compound	system	method	remark	minimum C-Co distance between adsorbate C and surface Co [Å]
3-hexyne adsorbed on Co(0001), with a full layer of H in fcc hollows	molecularly adsorbed at 1.19 per nm²	rev-vdW-DF2	at best metastable, as a reacted form is lower in r2SCAN+rVV10	1.94